According to G0W0@r2SCAN (with r2SCAN's spin-orbit coupling added), NaSbP2Se6 in #146 has a calculated spin-orbit-corrected G0W0 minimum direct gap of 2.38 eV and a calculated direct QP gap minus fundamental QP gap (G_0W_0, SOC included) of 0.26 eV.
According to G0W0@r2SCAN (with r2SCAN's spin-orbit coupling added), CsTl7(TeO3)4 in #1 has a calculated spin-orbit-corrected G0W0 minimum direct gap of 3.89 eV and a calculated direct QP gap minus fundamental QP gap (G_0W_0, SOC included) of 0.02 eV.
According to G0W0@r2SCAN, K2LiVO4 in #82 has a calculated spin-orbit-corrected G0W0 minimum direct gap of 6.95 eV and a calculated direct QP gap minus fundamental QP gap (G_0W_0, SOC included) of 0.07 eV.
At the G0W0@r2SCAN (with r2SCAN's spin-orbit coupling added) level, NaGaI4 in #82 shows a calculated spin-orbit-corrected G0W0 minimum direct gap of 4.93 eV and a calculated direct QP gap minus fundamental QP gap (G_0W_0, SOC included) of 0.13 eV.
According to G0W0@r2SCAN (with r2SCAN's spin-orbit coupling added), InNbF6 in R-3 has a calculated spin-orbit-corrected G0W0 minimum direct gap of 5.56 eV and a calculated direct QP gap minus fundamental QP gap (G_0W_0, SOC included) of 0.00 eV.
At the G0W0@r2SCAN (with r2SCAN's spin-orbit coupling added) level, beta-silyl rubidium shows a calculated spin-orbit-corrected G0W0 minimum direct gap of 4.13 eV and a calculated direct QP gap minus fundamental QP gap (G_0W_0, SOC included) of 0.28 eV.
According to G0W0@r2SCAN (with r2SCAN's spin-orbit coupling added), Ba2MgH6 in #164 has a calculated spin-orbit-corrected G0W0 minimum direct gap of 4.99 eV and a calculated direct QP gap minus fundamental QP gap (G_0W_0, SOC included) of 0.09 eV.
At the G0W0@r2SCAN (with r2SCAN's spin-orbit coupling added) level, CsKCO3 in #194 shows a calculated spin-orbit-corrected G0W0 minimum direct gap of 7.37 eV and a calculated direct QP gap minus fundamental QP gap (G_0W_0, SOC included) of 0.00 eV.
At the G0W0@r2SCAN (with r2SCAN's spin-orbit coupling added) level, CsSrAs in #62 shows a calculated spin-orbit-corrected G0W0 minimum direct gap of 2.70 eV and a calculated direct QP gap minus fundamental QP gap (G_0W_0, SOC included) of 0.06 eV.
According to G0W0@r2SCAN (with r2SCAN's spin-orbit coupling added), CdZn2TeO6 in #146 has a calculated spin-orbit-corrected G0W0 minimum direct gap of 3.25 eV and a calculated direct QP gap minus fundamental QP gap (G_0W_0, SOC included) of 0.04 eV.
According to G0W0@r2SCAN (with r2SCAN's spin-orbit coupling added), BaCaTi2O6 in #26 has a calculated spin-orbit-corrected G0W0 minimum direct gap of 4.10 eV and a calculated direct QP gap minus fundamental QP gap (G_0W_0, SOC included) of 0.00 eV.
According to G0W0@r2SCAN (with r2SCAN's spin-orbit coupling added), TlSe3Cl in #13 has a calculated spin-orbit-corrected G0W0 minimum direct gap of 2.76 eV and a calculated direct QP gap minus fundamental QP gap (G_0W_0, SOC included) of 0.32 eV.
At the G0W0@r2SCAN (with r2SCAN's spin-orbit coupling added) level, Rb2Te2 in Immm shows a calculated spin-orbit-corrected G0W0 minimum direct gap of 2.89 eV and a calculated direct QP gap minus fundamental QP gap (G_0W_0, SOC included) of 0.46 eV.
At the G0W0@r2SCAN (with r2SCAN's spin-orbit coupling added) level, NaAgO in #139 shows a calculated spin-orbit-corrected G0W0 minimum direct gap of 3.03 eV and a calculated direct QP gap minus fundamental QP gap (G_0W_0, SOC included) of 0.16 eV.
At the G0W0@r2SCAN (with r2SCAN's spin-orbit coupling added) level, K2Sr2OI4 in #72 shows a calculated spin-orbit-corrected G0W0 minimum direct gap of 4.86 eV and a calculated direct QP gap minus fundamental QP gap (G_0W_0, SOC included) of 0.00 eV.
According to G0W0@r2SCAN (with r2SCAN's spin-orbit coupling added), cesium magnesium triiodide in #194 has a calculated spin-orbit-corrected G0W0 minimum direct gap of 5.43 eV and a calculated direct QP gap minus fundamental QP gap (G_0W_0, SOC included) of 0.12 eV.